Calculated properties

crystal  symmetry  theory  result
PdP₄S₃  No. 217  derived from perturbation theory for the dielectric response (r²SCAN)  largest principal refractive index 2.26; mean Born charge of Pd -2.26 e
Hg2GeSe4  I-4  derived from perturbation theory for the dielectric response (r²SCAN)  largest principal refractive index 3.11; mean Born charge of Ge 2.84 e
TaOI₃  No. 12  derived from perturbation theory for the dielectric response (r²SCAN)  largest principal refractive index 2.50; largest principal Born charge of Ta 9.56 e
K₄HfTe₃Br₂  No. 63  derived from perturbation theory for the dielectric response (r²SCAN)  largest principal refractive index 2.86; largest principal Born charge of Hf 10.39 e
AgScSe₂  No. 166  derived from perturbation theory for the dielectric response (r²SCAN)  largest principal refractive index 3.12; largest principal Born charge of Sc 4.62 e
2H-MoSe₂  No. 194  derived from perturbation theory for the dielectric response (r²SCAN)  largest principal refractive index 3.99; mean Born charge of Mo -1.28 e